Compound & System & Functional & Remark & Result \\
\hline
freestanding ZrO$_{2}$ membrane with (011) faces and 3 cation layers, derived from the centrosymmetric Pbcn polymorph & hkl relative to a 5.0 Å × 5.6 Å × 5.2 Å cell, unpassivated & one-shot HSE06 on r²SCAN+rVV10 orbitals and geometries & not checked against measurements; the Pbcn crystal isn't quite a minimum; the film left that phase as it relaxed, and what it became depends on the search; the k-mesh can miss a band edge & ionisation energy I (mean of top and bottom faces) 8.38 eV; depth of the conduction band minimum below the vacuum level, averaged over both faces 3.00 eV; calculated energy gap (counting any surface states) 5.38 eV \\
a free-standing (111) film of 5 cation layers cut from polar orthorhombic (Pca21) HfO2 & polar axis c, with 6 H2O taken up on each face per 45 Å² cell & one-shot HSE06 on r²SCAN+rVV10 orbitals and geometries & not checked against measurements; some molecules are loosely bound and turn easily; sensitive to the arrangement of H; the k-mesh can miss a band edge & ionization potential E$_{vac}$ − E$_{VBM}$ at the positively polarized surface 4.92 eV; ionisation potential at the negatively polarised face 7.96 eV; E$_{ea}$ (positively polarised face) 0.83 eV; electron affinity of the negative polar surface 3.87 eV; calculated energy gap (counting any surface states) 4.09 eV \\
isolated slab with 6 metal-atom layers built from bulk P21/c Hf$_{0.5}$Zr$_{0.5}$O$_{2}$ in the (100) orientation & cations ordered in alternating Hf and Zr planes, 1 NH$_{3}$ per surface, in-plane cell area 27 Å² & one-shot HSE06 on r²SCAN+rVV10 orbitals and geometries & this method missed its lab check; sensitive to the arrangement of H; the k-mesh can miss a band edge & ionisation energy I from bulk E$_{v}$ (mean of top and bottom faces) 6.56 eV \\
a free-standing (0001) film of 2 cation layers cut from wurtzite (P63mc) AlN & 2×2 cell, with 3 × (F⁻ added on the positive face and H⁺ added on the negative face) per 33 Å² cell & HSE06 on r²SCAN+rVV10 geometries & not checked against measurements; sensitive to the arrangement of H; the k-mesh can miss a band edge & ionization potential E$_{vac}$ − E$_{VBM}$ at the positively polarized surface 9.38 eV; ionisation potential at the negatively polarised face 4.80 eV; E$_{ea}$ (positively polarised face) 5.42 eV; electron affinity of the negative polar surface 0.85 eV; calculated energy gap (counting any surface states) 3.95 eV \\